Calculated properties

When ErNiB4 in Pbam is calculated with r²SCAN, the permittivity at 633 nm (ε1) is 3.1 and the permittivity at 633 nm (ε2) is 12.
When Sr3Cu8Zn3 in Immm is calculated with r²SCAN, the permittivity at 633 nm (ε1) is -11 and the permittivity at 633 nm (ε2) is 9.8.